{"formula": "SiO2 on Si(001) (model 4)", "case": "Si atom (bonded to 4 O at 1.61 to 1.63 Å; 1.9 Å into the amorphous SiO2 from the interface) in a stack", "xc": "HSE06 ΔSCF", "remark": "atoms' shifts narrowly missed their lab check; one small model of the interface; the frozen core made Si's shifts 12% too large in test molecules; includes this model's interface dipole", "Si 2p core-level shift with respect to the mean binding energy in the silicon interior [eV]": 3.62}